{"formula": "gaseous CuI2", "case": "name: copper diiodide", "xc": "binary-encounter-Bethe (BEB) theory on G0W0 levels//ωB97X-D3(BJ)", "remark": "not checked against measurements", "total electron ionization cross section at 70 eV [Å²]": 13.6, "total electron ionization cross section at 100 eV [Å²]": 12.9, "total electron ionization cross section at 200 eV [Å²]": 10.3, "total electron ionization cross section at 500 eV [Å²]": 6.29, "total electron ionization cross section at 1000 eV [Å²]": 3.93}
{"formula": "gaseous TeCl(OSiMe3)", "case": "name: chloro(trimethylsiloxo)tellurium", "xc": "binary-encounter-Bethe (BEB) theory on Hartree-Fock orbitals with an ωB97M-V threshold", "remark": "not checked against measurements", "total electron ionization cross section at 70 eV [Å²]": 20.4, "total electron ionization cross section at 100 eV [Å²]": 19.7, "total electron ionization cross section at 200 eV [Å²]": 15.3, "total electron ionization cross section at 500 eV [Å²]": 8.83, "total electron ionization cross section at 1000 eV [Å²]": 5.31}
{"formula": "gaseous AsCl2(hmds)", "case": "name: (bis(trimethylsilyl)amino)dichloroarsine", "xc": "binary-encounter-Bethe (BEB) theory on G0W0 levels//ωB97X-D3(BJ)", "remark": "not checked against measurements", "total electron ionization cross section at 70 eV [Å²]": 38.8, "total electron ionization cross section at 100 eV [Å²]": 37.0, "total electron ionization cross section at 200 eV [Å²]": 28.5, "total electron ionization cross section at 500 eV [Å²]": 16.3, "total electron ionization cross section at 1000 eV [Å²]": 9.74}
{"formula": "gaseous C6H6", "case": "name: benzene", "xc": "binary-encounter-Bethe (BEB) theory on G0W0 levels//ωB97X-D3(BJ)", "remark": "not checked against measurements", "total electron ionization cross section at 70 eV [Å²]": 14.2, "total electron ionization cross section at 100 eV [Å²]": 13.8, "total electron ionization cross section at 200 eV [Å²]": 10.8, "total electron ionization cross section at 500 eV [Å²]": 6.30, "total electron ionization cross section at 1000 eV [Å²]": 3.81}
{"formula": "gaseous TiF4(PMe3)", "case": "name: tetrafluoro(trimethylphosphine)titanium", "xc": "binary-encounter-Bethe (BEB) theory on G0W0 levels//ωB97X-D3(BJ)", "remark": "not checked against measurements", "total electron ionization cross section at 70 eV [Å²]": 19.7, "total electron ionization cross section at 100 eV [Å²]": 20.1, "total electron ionization cross section at 200 eV [Å²]": 17.0, "total electron ionization cross section at 500 eV [Å²]": 10.6, "total electron ionization cross section at 1000 eV [Å²]": 6.56}
{"formula": "gaseous SiClBrI2", "case": "name: bromochlorodiiodosilane", "xc": "binary-encounter-Bethe (BEB) theory on G0W0 levels//ωB97X-D3(BJ)", "remark": "not checked against measurements", "total electron ionization cross section at 70 eV [Å²]": 20.9, "total electron ionization cross section at 100 eV [Å²]": 19.3, "total electron ionization cross section at 200 eV [Å²]": 14.1, "total electron ionization cross section at 500 eV [Å²]": 7.79, "total electron ionization cross section at 1000 eV [Å²]": 4.60}
{"formula": "gaseous YH2(NH2)", "case": "name: amidodihydridoyttrium", "xc": "binary-encounter-Bethe (BEB) theory on G0W0 levels//ωB97X-D3(BJ)", "remark": "not checked against measurements", "total electron ionization cross section at 70 eV [Å²]": 9.25, "total electron ionization cross section at 100 eV [Å²]": 8.72, "total electron ionization cross section at 200 eV [Å²]": 6.68, "total electron ionization cross section at 500 eV [Å²]": 3.83, "total electron ionization cross section at 1000 eV [Å²]": 2.30}
{"formula": "gaseous CuF(vtms)", "case": "name: fluoro(vinyltrimethylsilane)copper", "xc": "binary-encounter-Bethe (BEB) theory on G0W0 levels//ωB97X-D3(BJ)", "remark": "not checked against measurements", "total electron ionization cross section at 70 eV [Å²]": 21.1, "total electron ionization cross section at 100 eV [Å²]": 21.3, "total electron ionization cross section at 200 eV [Å²]": 18.1, "total electron ionization cross section at 500 eV [Å²]": 11.4, "total electron ionization cross section at 1000 eV [Å²]": 7.19}
{"formula": "gaseous ZrPh(OMe)3", "case": "name: trimethoxo(phenyl)zirconium", "xc": "binary-encounter-Bethe (BEB) theory on G0W0 levels//ωB97X-D3(BJ)", "remark": "not checked against measurements", "total electron ionization cross section at 70 eV [Å²]": 34.4, "total electron ionization cross section at 100 eV [Å²]": 33.6, "total electron ionization cross section at 200 eV [Å²]": 26.9, "total electron ionization cross section at 500 eV [Å²]": 15.9, "total electron ionization cross section at 1000 eV [Å²]": 9.69}
{"formula": "gaseous Al(SiMe3)Cl2", "case": "name: dichloro(trimethylsilyl)aluminium", "xc": "binary-encounter-Bethe (BEB) theory on G0W0 levels//ωB97X-D3(BJ)", "remark": "not checked against measurements", "total electron ionization cross section at 70 eV [Å²]": 22.8, "total electron ionization cross section at 100 eV [Å²]": 21.6, "total electron ionization cross section at 200 eV [Å²]": 16.5, "total electron ionization cross section at 500 eV [Å²]": 9.33, "total electron ionization cross section at 1000 eV [Å²]": 5.57}
{"formula": "gaseous RhH(PF3)2", "case": "name: hydridobis(trifluorophosphine)rhodium", "xc": "binary-encounter-Bethe (BEB) theory on G0W0 levels//ωB97X-D3(BJ)", "remark": "not checked against measurements", "total electron ionization cross section at 70 eV [Å²]": 18.3, "total electron ionization cross section at 100 eV [Å²]": 18.9, "total electron ionization cross section at 200 eV [Å²]": 16.6, "total electron ionization cross section at 500 eV [Å²]": 10.6, "total electron ionization cross section at 1000 eV [Å²]": 6.64}
{"formula": "gaseous ZrCpBr3", "case": "name: tribromo(cyclopentadienyl)zirconium", "xc": "binary-encounter-Bethe (BEB) theory on G0W0 levels//ωB97X-D3(BJ)", "remark": "not checked against measurements", "total electron ionization cross section at 70 eV [Å²]": 28.8, "total electron ionization cross section at 100 eV [Å²]": 27.3, "total electron ionization cross section at 200 eV [Å²]": 20.8, "total electron ionization cross section at 500 eV [Å²]": 11.9, "total electron ionization cross section at 1000 eV [Å²]": 7.13}